Calculated properties

Formula & Space group & Functional & Result \\
\hline
Ti2Ni4P3 & P-62m & PET-MAD, harmonic, on a structure that the potential relaxed and DFT didn't & MLIP-predicted lowest ω_opt(Γ) (< 0 if imaginary) 94 cm^-1; maximum phonon frequency at Γ from a machine-learned interatomic potential (no NAC) 508 cm^-1; lowest phonon frequency at cell-doubling wavevectors from a machine-learning potential (negative if imaginary) 54 cm^-1; largest imaginary phonon frequency from a machine-learning potential (given as negative, 0 if none) 0 cm^-1; upper limit of the phonon spectrum predicted by an ML potential 508 cm^-1; average vibrational frequency calculated with a machine-learned force field 241 cm^-1 \\
SrMg5Ge3 & Pnma & PET-MAD, harmonic, on a structure that the potential relaxed and DFT didn't & MLIP-predicted lowest ω_opt(Γ) (< 0 if imaginary) 60 cm^-1; maximum phonon frequency at Γ from a machine-learned interatomic potential (no NAC) 323 cm^-1; lowest phonon frequency at cell-doubling wavevectors from a machine-learning potential (negative if imaginary) 34 cm^-1; largest imaginary phonon frequency from a machine-learning potential (given as negative, 0 if none) 0 cm^-1; upper limit of the phonon spectrum predicted by an ML potential 332 cm^-1; average vibrational frequency calculated with a machine-learned force field 179 cm^-1 \\
ZrSnSiO6 & C2/m & PET-MAD, harmonic, on a structure that the potential relaxed and DFT didn't & MLIP-predicted lowest ω_opt(Γ) (< 0 if imaginary) 45 cm^-1; maximum phonon frequency at Γ from a machine-learned interatomic potential (no NAC) 1067 cm^-1; lowest phonon frequency at cell-doubling wavevectors from a machine-learning potential (negative if imaginary) 22 cm^-1; largest imaginary phonon frequency from a machine-learning potential (given as negative, 0 if none) 0 cm^-1; upper limit of the phonon spectrum predicted by an ML potential 1069 cm^-1; average vibrational frequency calculated with a machine-learned force field 438 cm^-1 \\
AuGeNbO5 & P3 & PET-MAD, harmonic, on a structure that the potential relaxed and DFT didn't & MLIP-predicted lowest ω_opt(Γ) (< 0 if imaginary) 66 cm^-1; maximum phonon frequency at Γ from a machine-learned interatomic potential (no NAC) 908 cm^-1; lowest phonon frequency at cell-doubling wavevectors from a machine-learning potential (negative if imaginary) 30 cm^-1; largest imaginary phonon frequency from a machine-learning potential (given as negative, 0 if none) 0 cm^-1; upper limit of the phonon spectrum predicted by an ML potential 908 cm^-1; average vibrational frequency calculated with a machine-learned force field 357 cm^-1 \\
CsClO4 & F-43m & a learned potential, harmonic, on a structure that the potential relaxed and DFT didn't & MLIP-predicted lowest ω_opt(Γ) (< 0 if imaginary) 64 cm^-1; maximum phonon frequency at Γ from a machine-learned interatomic potential (no NAC) 1116 cm^-1; lowest phonon frequency at cell-doubling wavevectors from a machine-learning potential (negative if imaginary) 35 cm^-1; largest imaginary phonon frequency from a machine-learning potential (given as negative, 0 if none) 0 cm^-1; upper limit of the phonon spectrum predicted by an ML potential 1169 cm^-1; average vibrational frequency calculated with a machine-learned force field 436 cm^-1 \\
Ca7B2 & P4/mmm & PET-OMat, harmonic, on a structure that the potential relaxed and DFT didn't & MLIP-predicted lowest ω_opt(Γ) (< 0 if imaginary) 9 cm^-1; maximum phonon frequency at Γ from a machine-learned interatomic potential (no NAC) 1283 cm^-1; lowest phonon frequency at cell-doubling wavevectors from a machine-learning potential (negative if imaginary) 5 cm^-1; largest imaginary phonon frequency from a machine-learning potential (given as negative, 0 if none) 0 cm^-1; upper limit of the phonon spectrum predicted by an ML potential 1283 cm^-1; average vibrational frequency calculated with a machine-learned force field 235 cm^-1 \\
ScWCu2C & C2/m & PET-MAD, harmonic, on a structure that the potential relaxed and DFT didn't & MLIP-predicted lowest ω_opt(Γ) (< 0 if imaginary) 13 cm^-1; maximum phonon frequency at Γ from a machine-learned interatomic potential (no NAC) 728 cm^-1; lowest phonon frequency at cell-doubling wavevectors from a machine-learning potential (negative if imaginary) -38 cm^-1; largest imaginary phonon frequency from a machine-learning potential (given as negative, 0 if none) -38 cm^-1; upper limit of the phonon spectrum predicted by an ML potential 732 cm^-1 \\
Zn2ZrTiTe6 & Pm & PET-MAD, harmonic, on a structure that the potential relaxed and DFT didn't & MLIP-predicted lowest ω_opt(Γ) (< 0 if imaginary) 7 cm^-1; maximum phonon frequency at Γ from a machine-learned interatomic potential (no NAC) 253 cm^-1; lowest phonon frequency at cell-doubling wavevectors from a machine-learning potential (negative if imaginary) 3 cm^-1; largest imaginary phonon frequency from a machine-learning potential (given as negative, 0 if none) 0 cm^-1; upper limit of the phonon spectrum predicted by an ML potential 258 cm^-1; average vibrational frequency calculated with a machine-learned force field 120 cm^-1 \\
Ca3RuInP4 & Cmc21 & PET-MAD, harmonic, on a structure that the potential relaxed and DFT didn't & MLIP-predicted lowest ω_opt(Γ) (< 0 if imaginary) 34 cm^-1; maximum phonon frequency at Γ from a machine-learned interatomic potential (no NAC) 427 cm^-1; lowest phonon frequency at cell-doubling wavevectors from a machine-learning potential (negative if imaginary) 17 cm^-1; largest imaginary phonon frequency from a machine-learning potential (given as negative, 0 if none) 0 cm^-1; upper limit of the phonon spectrum predicted by an ML potential 427 cm^-1; average vibrational frequency calculated with a machine-learned force field 201 cm^-1 \\
LaCu3Sb2 & P-3m1 & a learned potential, harmonic, on a structure that the potential relaxed and DFT didn't & MLIP-predicted lowest ω_opt(Γ) (< 0 if imaginary) 55 cm^-1; maximum phonon frequency at Γ from a machine-learned interatomic potential (no NAC) 190 cm^-1; lowest phonon frequency at cell-doubling wavevectors from a machine-learning potential (negative if imaginary) -31 cm^-1; largest imaginary phonon frequency from a machine-learning potential (given as negative, 0 if none) -31 cm^-1; upper limit of the phonon spectrum predicted by an ML potential 202 cm^-1 \\
Ba3YInSb4 & Pnma & PET-MAD, harmonic, on a structure that the potential relaxed and DFT didn't & MLIP-predicted lowest ω_opt(Γ) (< 0 if imaginary) 25 cm^-1; maximum phonon frequency at Γ from a machine-learned interatomic potential (no NAC) 183 cm^-1; lowest phonon frequency at cell-doubling wavevectors from a machine-learning potential (negative if imaginary) 14 cm^-1; largest imaginary phonon frequency from a machine-learning potential (given as negative, 0 if none) 0 cm^-1; upper limit of the phonon spectrum predicted by an ML potential 183 cm^-1; average vibrational frequency calculated with a machine-learned force field 94 cm^-1 \\
Ba2CuInS4 & P21/c & PET-MAD, harmonic, on a structure that the potential relaxed and DFT didn't & MLIP-predicted lowest ω_opt(Γ) (< 0 if imaginary) 29 cm^-1; maximum phonon frequency at Γ from a machine-learned interatomic potential (no NAC) 348 cm^-1; lowest phonon frequency at cell-doubling wavevectors from a machine-learning potential (negative if imaginary) 21 cm^-1; largest imaginary phonon frequency from a machine-learning potential (given as negative, 0 if none) 0 cm^-1; upper limit of the phonon spectrum predicted by an ML potential 350 cm^-1; average vibrational frequency calculated with a machine-learned force field 155 cm^-1 \\
SiSe3 & P-1 & PET-MAD, harmonic, on a structure that the potential relaxed and DFT didn't & MLIP-predicted lowest ω_opt(Γ) (< 0 if imaginary) 7 cm^-1; maximum phonon frequency at Γ from a machine-learned interatomic potential (no NAC) 489 cm^-1; lowest phonon frequency at cell-doubling wavevectors from a machine-learning potential (negative if imaginary) -11 cm^-1; largest imaginary phonon frequency from a machine-learning potential (given as negative, 0 if none) -11 cm^-1; upper limit of the phonon spectrum predicted by an ML potential 490 cm^-1 \\
Ag2TeO2 & R-3m & PET-MAD, harmonic, on a structure that the potential relaxed and DFT didn't & MLIP-predicted lowest ω_opt(Γ) (< 0 if imaginary) 32 cm^-1; maximum phonon frequency at Γ from a machine-learned interatomic potential (no NAC) 699 cm^-1; lowest phonon frequency at cell-doubling wavevectors from a machine-learning potential (negative if imaginary) -19 cm^-1; largest imaginary phonon frequency from a machine-learning potential (given as negative, 0 if none) -19 cm^-1; upper limit of the phonon spectrum predicted by an ML potential 703 cm^-1 \\
NiCu6Sn & Pmmn & PET-MAD, harmonic, on a structure that the potential relaxed and DFT didn't & MLIP-predicted lowest ω_opt(Γ) (< 0 if imaginary) 13 cm^-1; maximum phonon frequency at Γ from a machine-learned interatomic potential (no NAC) 260 cm^-1; lowest phonon frequency at cell-doubling wavevectors from a machine-learning potential (negative if imaginary) 7 cm^-1; largest imaginary phonon frequency from a machine-learning potential (given as negative, 0 if none) 0 cm^-1; upper limit of the phonon spectrum predicted by an ML potential 268 cm^-1; average vibrational frequency calculated with a machine-learned force field 164 cm^-1 \\
MoFe3Au3ZnSn & P4mm & PET-OMat, harmonic, on a structure that the potential relaxed and DFT didn't & MLIP-predicted lowest ω_opt(Γ) (< 0 if imaginary) 8 cm^-1; maximum phonon frequency at Γ from a machine-learned interatomic potential (no NAC) 294 cm^-1; lowest phonon frequency at cell-doubling wavevectors from a machine-learning potential (negative if imaginary) -17 cm^-1; largest imaginary phonon frequency from a machine-learning potential (given as negative, 0 if none) -17 cm^-1; upper limit of the phonon spectrum predicted by an ML potential 295 cm^-1 \\
Ca3Zn2O5 & Pbam & PET-MAD, harmonic, on a structure that the potential relaxed and DFT didn't & MLIP-predicted lowest ω_opt(Γ) (< 0 if imaginary) 20 cm^-1; maximum phonon frequency at Γ from a machine-learned interatomic potential (no NAC) 692 cm^-1; lowest phonon frequency at cell-doubling wavevectors from a machine-learning potential (negative if imaginary) 17 cm^-1; largest imaginary phonon frequency from a machine-learning potential (given as negative, 0 if none) 0 cm^-1; upper limit of the phonon spectrum predicted by an ML potential 692 cm^-1; average vibrational frequency calculated with a machine-learned force field 294 cm^-1 \\
Zr2TiO6 & Pbcn & PET-MAD, harmonic, on a structure that the potential relaxed and DFT didn't & MLIP-predicted lowest ω_opt(Γ) (< 0 if imaginary) 70 cm^-1; maximum phonon frequency at Γ from a machine-learned interatomic potential (no NAC) 871 cm^-1; lowest phonon frequency at cell-doubling wavevectors from a machine-learning potential (negative if imaginary) 35 cm^-1; largest imaginary phonon frequency from a machine-learning potential (given as negative, 0 if none) 0 cm^-1; upper limit of the phonon spectrum predicted by an ML potential 871 cm^-1; average vibrational frequency calculated with a machine-learned force field 375 cm^-1 \\
BaAu2NbS4 & Cm & PET-OMat, harmonic, on a structure that the potential relaxed and DFT didn't & MLIP-predicted lowest ω_opt(Γ) (< 0 if imaginary) 7 cm^-1; maximum phonon frequency at Γ from a machine-learned interatomic potential (no NAC) 407 cm^-1; lowest phonon frequency at cell-doubling wavevectors from a machine-learning potential (negative if imaginary) 4 cm^-1; largest imaginary phonon frequency from a machine-learning potential (given as negative, 0 if none) 0 cm^-1; upper limit of the phonon spectrum predicted by an ML potential 407 cm^-1; average vibrational frequency calculated with a machine-learned force field 179 cm^-1 \\
Sc2MoO5 & C2/m & PET-MAD, harmonic, on a structure that the potential relaxed and DFT didn't & MLIP-predicted lowest ω_opt(Γ) (< 0 if imaginary) 153 cm^-1; maximum phonon frequency at Γ from a machine-learned interatomic potential (no NAC) 750 cm^-1; lowest phonon frequency at cell-doubling wavevectors from a machine-learning potential (negative if imaginary) 63 cm^-1; largest imaginary phonon frequency from a machine-learning potential (given as negative, 0 if none) 0 cm^-1; upper limit of the phonon spectrum predicted by an ML potential 750 cm^-1; average vibrational frequency calculated with a machine-learned force field 358 cm^-1 \\
MgWAg2 & P4/nmm & PET-MAD, harmonic, on a structure that the potential relaxed and DFT didn't & MLIP-predicted lowest ω_opt(Γ) (< 0 if imaginary) 6 cm^-1; maximum phonon frequency at Γ from a machine-learned interatomic potential (no NAC) 269 cm^-1; lowest phonon frequency at cell-doubling wavevectors from a machine-learning potential (negative if imaginary) 3 cm^-1; largest imaginary phonon frequency from a machine-learning potential (given as negative, 0 if none) 0 cm^-1; upper limit of the phonon spectrum predicted by an ML potential 290 cm^-1; average vibrational frequency calculated with a machine-learned force field 140 cm^-1 \\
AuInHfO5 & P4212 & PET-MAD, harmonic, on a structure that the potential relaxed and DFT didn't & MLIP-predicted lowest ω_opt(Γ) (< 0 if imaginary) 57 cm^-1; maximum phonon frequency at Γ from a machine-learned interatomic potential (no NAC) 727 cm^-1; lowest phonon frequency at cell-doubling wavevectors from a machine-learning potential (negative if imaginary) -44 cm^-1; largest imaginary phonon frequency from a machine-learning potential (given as negative, 0 if none) -44 cm^-1; upper limit of the phonon spectrum predicted by an ML potential 736 cm^-1 \\
MgZrAs2Se6 & P-3m1 & PET-MAD, harmonic, on a structure that the potential relaxed and DFT didn't & MLIP-predicted lowest ω_opt(Γ) (< 0 if imaginary) 13 cm^-1; maximum phonon frequency at Γ from a machine-learned interatomic potential (no NAC) 271 cm^-1; lowest phonon frequency at cell-doubling wavevectors from a machine-learning potential (negative if imaginary) 8 cm^-1; largest imaginary phonon frequency from a machine-learning potential (given as negative, 0 if none) 0 cm^-1; upper limit of the phonon spectrum predicted by an ML potential 271 cm^-1; average vibrational frequency calculated with a machine-learned force field 132 cm^-1 \\
Ca2Pd2O5 & Pm & PET-MAD, harmonic, on a structure that the potential relaxed and DFT didn't & MLIP-predicted lowest ω_opt(Γ) (< 0 if imaginary) 20 cm^-1; maximum phonon frequency at Γ from a machine-learned interatomic potential (no NAC) 636 cm^-1; lowest phonon frequency at cell-doubling wavevectors from a machine-learning potential (negative if imaginary) 9 cm^-1; largest imaginary phonon frequency from a machine-learning potential (given as negative, 0 if none) 0 cm^-1; upper limit of the phonon spectrum predicted by an ML potential 638 cm^-1; average vibrational frequency calculated with a machine-learned force field 342 cm^-1 \\
SrCrTiO6 & P-1 & PET-MAD, harmonic, on a structure that the potential relaxed and DFT didn't & MLIP-predicted lowest ω_opt(Γ) (< 0 if imaginary) 24 cm^-1; maximum phonon frequency at Γ from a machine-learned interatomic potential (no NAC) 935 cm^-1; lowest phonon frequency at cell-doubling wavevectors from a machine-learning potential (negative if imaginary) 12 cm^-1; largest imaginary phonon frequency from a machine-learning potential (given as negative, 0 if none) 0 cm^-1; upper limit of the phonon spectrum predicted by an ML potential 953 cm^-1; average vibrational frequency calculated with a machine-learned force field 379 cm^-1 \\
Bi2O3 & R3m & a learned potential, harmonic, on a structure that the potential relaxed and DFT didn't & MLIP-predicted lowest ω_opt(Γ) (< 0 if imaginary) 67 cm^-1; maximum phonon frequency at Γ from a machine-learned interatomic potential (no NAC) 553 cm^-1; lowest phonon frequency at cell-doubling wavevectors from a machine-learning potential (negative if imaginary) -42 cm^-1; largest imaginary phonon frequency from a machine-learning potential (given as negative, 0 if none) -42 cm^-1; upper limit of the phonon spectrum predicted by an ML potential 647 cm^-1 \\
Sc3NbN4 & P63/mmc & PET-MAD, harmonic, on a structure that the potential relaxed and DFT didn't & MLIP-predicted lowest ω_opt(Γ) (< 0 if imaginary) 84 cm^-1; maximum phonon frequency at Γ from a machine-learned interatomic potential (no NAC) 682 cm^-1; lowest phonon frequency at cell-doubling wavevectors from a machine-learning potential (negative if imaginary) 45 cm^-1; largest imaginary phonon frequency from a machine-learning potential (given as negative, 0 if none) 0 cm^-1; upper limit of the phonon spectrum predicted by an ML potential 682 cm^-1; average vibrational frequency calculated with a machine-learned force field 391 cm^-1 \\
Sr4SiSe2 & C2/m & PET-MAD, harmonic, on a structure that the potential relaxed and DFT didn't & MLIP-predicted lowest ω_opt(Γ) (< 0 if imaginary) 12 cm^-1; maximum phonon frequency at Γ from a machine-learned interatomic potential (no NAC) 255 cm^-1; lowest phonon frequency at cell-doubling wavevectors from a machine-learning potential (negative if imaginary) 5 cm^-1; largest imaginary phonon frequency from a machine-learning potential (given as negative, 0 if none) 0 cm^-1; upper limit of the phonon spectrum predicted by an ML potential 263 cm^-1; average vibrational frequency calculated with a machine-learned force field 119 cm^-1 \\
YHfGe2N5 & Pnma & PET-MAD, harmonic, on a structure that the potential relaxed and DFT didn't & MLIP-predicted lowest ω_opt(Γ) (< 0 if imaginary) 49 cm^-1; maximum phonon frequency at Γ from a machine-learned interatomic potential (no NAC) 863 cm^-1; lowest phonon frequency at cell-doubling wavevectors from a machine-learning potential (negative if imaginary) 35 cm^-1; largest imaginary phonon frequency from a machine-learning potential (given as negative, 0 if none) 0 cm^-1; upper limit of the phonon spectrum predicted by an ML potential 863 cm^-1; average vibrational frequency calculated with a machine-learned force field 402 cm^-1 \\
Fe3Ru3Ag & Pmm2 & PET-OMat, harmonic, on a structure that the potential relaxed and DFT didn't & MLIP-predicted lowest ω_opt(Γ) (< 0 if imaginary) 16 cm^-1; maximum phonon frequency at Γ from a machine-learned interatomic potential (no NAC) 303 cm^-1; lowest phonon frequency at cell-doubling wavevectors from a machine-learning potential (negative if imaginary) 7 cm^-1; largest imaginary phonon frequency from a machine-learning potential (given as negative, 0 if none) 0 cm^-1; upper limit of the phonon spectrum predicted by an ML potential 312 cm^-1; average vibrational frequency calculated with a machine-learned force field 187 cm^-1 \\
SmPtGeBr7 & P21/m & PET-OMat, harmonic, on a structure that the potential relaxed and DFT didn't & MLIP-predicted lowest ω_opt(Γ) (< 0 if imaginary) -6 cm^-1; maximum phonon frequency at Γ from a machine-learned interatomic potential (no NAC) 307 cm^-1; lowest phonon frequency at cell-doubling wavevectors from a machine-learning potential (negative if imaginary) -5 cm^-1; upper limit of the phonon spectrum predicted by an ML potential 307 cm^-1 \\
Ge5Te3 & Cmcm & PET-MAD, harmonic, on a structure that the potential relaxed and DFT didn't & MLIP-predicted lowest ω_opt(Γ) (< 0 if imaginary) 13 cm^-1; maximum phonon frequency at Γ from a machine-learned interatomic potential (no NAC) 280 cm^-1; lowest phonon frequency at cell-doubling wavevectors from a machine-learning potential (negative if imaginary) 7 cm^-1; largest imaginary phonon frequency from a machine-learning potential (given as negative, 0 if none) 0 cm^-1; upper limit of the phonon spectrum predicted by an ML potential 280 cm^-1; average vibrational frequency calculated with a machine-learned force field 145 cm^-1 \\